transition-state theory on HSE06-D3(BJ)//r2SCAN+rVV10 gives the etch step (*Si)2(*SiH)SnF + HF(g) + H2O(g) → (*Si)(*SiH)SnF2 + *SiH + H2O(g) (HF breaking the Sn-Si back bond, with H2O as the proton's relay; Sn in place of the reacting Si atom) on Si(100)-(2×1), with one H on each dimer atom (1.18 nm² cell) (remark: r2SCAN+rVV10 missed its lab check on barriers) a log10(k/s⁻¹) from the adsorbed state at 25 °C of -16.1, a log10(k/s⁻¹) from the adsorbed state at 250 °C of -4.1 and a log10(k/s⁻¹) from the adsorbed state at 600 °C of 2.3.